When Ba2LaPt4Sn3 (P-4m2) is calculated with r²SCAN, the Ba 5d projected DOS at the Fermi level (states/eV per Ba atom) is 0.52, the La 5d projected DOS at the Fermi level (states/eV per La atom) is 0.58, the La 4f projected DOS at the Fermi level (states/eV per La atom) is 0.070, the Pt 5d projected DOS at the Fermi level (states/eV per Pt atom) is 0.23, the Sn 5s projected DOS at the Fermi level (states/eV per Sn atom) is 0.040 and the Sn 5p projected DOS at the Fermi level (states/eV per Sn atom) is 0.52.
We ran r²SCAN on Au2GeBi2 (P-1) and found that its Au 5d projected DOS at the Fermi level (states/eV per Au atom) is 0.093, its Ge 4s projected DOS at the Fermi level (states/eV per Ge atom) is 0.074, its Ge 4p projected DOS at the Fermi level (states/eV per Ge atom) is 0.35, its Bi 6s projected DOS at the Fermi level (states/eV per Bi atom) is 0.027 and its Bi 6p projected DOS at the Fermi level (states/eV per Bi atom) is 0.54.
We ran r²SCAN on the Sr-Ga-Sn compound SrGa3Sn (Imm2) and found that its Sr 4d projected DOS at the Fermi level (states/eV per Sr atom) is 0.15, its Ga 4s projected DOS at the Fermi level (states/eV per Ga atom) is 0.072, its Ga 4p projected DOS at the Fermi level (states/eV per Ga atom) is 0.19, its Sn 5s projected DOS at the Fermi level (states/eV per Sn atom) is 0.028 and its Sn 5p projected DOS at the Fermi level (states/eV per Sn atom) is 0.16.
We ran r2SCAN+rVV10 on the calcium yttrium selenide Ca3YSe4 (Cmmm) and found that its Ca 3d projected DOS at the Fermi level (states/eV per Ca atom) is 0.25, its Y 4d projected DOS at the Fermi level (states/eV per Y atom) is 0.92 and its Se 4p projected DOS at the Fermi level (states/eV per Se atom) is 0.035.
When the nickel cobalt oxide Ni2Co3O8 (P-1) is calculated with r2SCAN+U, the Ni 3d projected DOS at the Fermi level (states/eV per Ni atom) is 0.079, the Co 3d projected DOS at the Fermi level (states/eV per Co atom) is 0.075 and the O 2p projected DOS at the Fermi level (states/eV per O atom) is 0.069.
We ran r²SCAN on the La-Mg-Ni compound La4Mg3Ni2 (P2/m) and found that its La 5d projected DOS at the Fermi level (states/eV per La atom) is 1.36, its La 4f projected DOS at the Fermi level (states/eV per La atom) is 0.12 and its Ni 3d projected DOS at the Fermi level (states/eV per Ni atom) is 0.32.
We ran r²SCAN on the Zr-Co-Ir compound Zr3Co8Ir (R3m) and found that its Zr 4d projected DOS at the Fermi level (states/eV per Zr atom) is 0.58, its Co 3d projected DOS at the Fermi level (states/eV per Co atom) is 0.68 and its Ir 5d projected DOS at the Fermi level (states/eV per Ir atom) is 0.45.
We ran r²SCAN on the Sr-Pd compound Sr2Pd3 (Immm) and found that its Sr 4d projected DOS at the Fermi level (states/eV per Sr atom) is 0.29 and its Pd 4d projected DOS at the Fermi level (states/eV per Pd atom) is 0.18.
When Y8Bi3SbTe4 (R-3m) is calculated with r2SCAN+rVV10, the Te 5p projected DOS at the Fermi level (states/eV per Te atom) is 0.070.
We ran r²SCAN on the zirconium titanium silicide ZrTiSi4 (Amm2) and found that its Zr 4d projected DOS at the Fermi level (states/eV per Zr atom) is 0.30, its Ti 3d projected DOS at the Fermi level (states/eV per Ti atom) is 0.52 and its Si 3p projected DOS at the Fermi level (states/eV per Si atom) is 0.065.
When Ca5Sb4 (Cmce) is calculated with r2SCAN+rVV10, the Ca 3d projected DOS at the Fermi level (states/eV per Ca atom) is 0.036, the Sb 5s projected DOS at the Fermi level (states/eV per Sb atom) is 0.007 and the Sb 5p projected DOS at the Fermi level (states/eV per Sb atom) is 0.058.
When Ni(O2)2(SO4)2 (P-1) is calculated with r2SCAN+rVV10, the Ni 3d projected DOS at the Fermi level (states/eV per Ni atom) is 1.19, the S 3p projected DOS at the Fermi level (states/eV per S atom) is 0.014 and the O 2p projected DOS at the Fermi level (states/eV per O atom) is 0.49.
We ran r2SCAN+rVV10 on Tl2CdU2Se6 (C2/m) and found that its Tl 6s projected DOS at the Fermi level (states/eV per Tl atom) is 0.004, its Tl 6p projected DOS at the Fermi level (states/eV per Tl atom) is 0.009, its Cd 4d projected DOS at the Fermi level (states/eV per Cd atom) is 0.001, its U 6d projected DOS at the Fermi level (states/eV per U atom) is 0.065, its U 5f projected DOS at the Fermi level (states/eV per U atom) is 0.94 and its Se 4p projected DOS at the Fermi level (states/eV per Se atom) is 0.043.
We ran r²SCAN on the Ag-Zn-Al compound Ag2Zn4Al (R-3m) and found that its Ag 4d projected DOS at the Fermi level (states/eV per Ag atom) is 0.037, its Zn 3d projected DOS at the Fermi level (states/eV per Zn atom) is 0.009 and its Al 3p projected DOS at the Fermi level (states/eV per Al atom) is 0.31.
We ran r²SCAN on Sc2RuSn2 (C2/m) and found that its Sc 3d projected DOS at the Fermi level (states/eV per Sc atom) is 0.54, its Ru 4d projected DOS at the Fermi level (states/eV per Ru atom) is 0.55, its Sn 5s projected DOS at the Fermi level (states/eV per Sn atom) is 0.019 and its Sn 5p projected DOS at the Fermi level (states/eV per Sn atom) is 0.22.
When Sc4SeS4 (C2/m) is calculated with r²SCAN, the Sc 3d projected DOS at the Fermi level (states/eV per Sc atom) is 0.85, the Se 4p projected DOS at the Fermi level (states/eV per Se atom) is 0.060 and the S 3p projected DOS at the Fermi level (states/eV per S atom) is 0.060.
When the Sc-Cu-Ag compound Sc4CuAg (F-43m) is calculated with r²SCAN, the Sc 3d projected DOS at the Fermi level (states/eV per Sc atom) is 1.12, the Cu 3d projected DOS at the Fermi level (states/eV per Cu atom) is 0.079 and the Ag 4d projected DOS at the Fermi level (states/eV per Ag atom) is 0.066.
We ran r²SCAN on the Pt-Au-Zn compound PtAu4Zn5 (P4/mmm) and found that its Pt 5d projected DOS at the Fermi level (states/eV per Pt atom) is 0.36, its Au 5d projected DOS at the Fermi level (states/eV per Au atom) is 0.057 and its Zn 3d projected DOS at the Fermi level (states/eV per Zn atom) is 0.005.
When the Sc-Zn-Al compound Sc2Zn16Al (R3m) is calculated with r²SCAN, the Sc 3d projected DOS at the Fermi level (states/eV per Sc atom) is 0.66, the Zn 3d projected DOS at the Fermi level (states/eV per Zn atom) is 0.005 and the Al 3p projected DOS at the Fermi level (states/eV per Al atom) is 0.18.
We ran r²SCAN on the lanthanum nickel copper germanide La2Ni3CuGe4 (P-4m2) and found that its La 5d projected DOS at the Fermi level (states/eV per La atom) is 0.56, its La 4f projected DOS at the Fermi level (states/eV per La atom) is 0.084, its Ni 3d projected DOS at the Fermi level (states/eV per Ni atom) is 0.53, its Cu 3d projected DOS at the Fermi level (states/eV per Cu atom) is 0.13, its Ge 4s projected DOS at the Fermi level (states/eV per Ge atom) is 0.041 and its Ge 4p projected DOS at the Fermi level (states/eV per Ge atom) is 0.33.
When the barium zinc tin germanide Ba2Zn3SnGe4 (P-4m2) is calculated with r²SCAN, the Ba 5d projected DOS at the Fermi level (states/eV per Ba atom) is 0.14, the Zn 3d projected DOS at the Fermi level (states/eV per Zn atom) is 0.007, the Sn 5s projected DOS at the Fermi level (states/eV per Sn atom) is 0.091, the Sn 5p projected DOS at the Fermi level (states/eV per Sn atom) is 0.23, the Ge 4s projected DOS at the Fermi level (states/eV per Ge atom) is 0.041 and the Ge 4p projected DOS at the Fermi level (states/eV per Ge atom) is 0.24.
We ran r²SCAN on the calcium titanium bismuth oxide CaTi2Bi2O (P4/mmm) and found that its Ca 3d projected DOS at the Fermi level (states/eV per Ca atom) is 0.091, its Ti 3d projected DOS at the Fermi level (states/eV per Ti atom) is 0.39, its Bi 6s projected DOS at the Fermi level (states/eV per Bi atom) is 0.008, its Bi 6p projected DOS at the Fermi level (states/eV per Bi atom) is 0.24 and its O 2p projected DOS at the Fermi level (states/eV per O atom) is 0.026.
When the La-Pd-Au compound LaPd2Au10 (Fmmm) is calculated with r²SCAN, the La 5d projected DOS at the Fermi level (states/eV per La atom) is 0.48, the La 4f projected DOS at the Fermi level (states/eV per La atom) is 0.068, the Pd 4d projected DOS at the Fermi level (states/eV per Pd atom) is 0.35 and the Au 5d projected DOS at the Fermi level (states/eV per Au atom) is 0.094.
When the Pt-Au-Ga compound PtAuGa4 (P4/mmm) is calculated with r²SCAN, the Pt 5d projected DOS at the Fermi level (states/eV per Pt atom) is 0.21, the Au 5d projected DOS at the Fermi level (states/eV per Au atom) is 0.093, the Ga 4s projected DOS at the Fermi level (states/eV per Ga atom) is 0.11 and the Ga 4p projected DOS at the Fermi level (states/eV per Ga atom) is 0.31.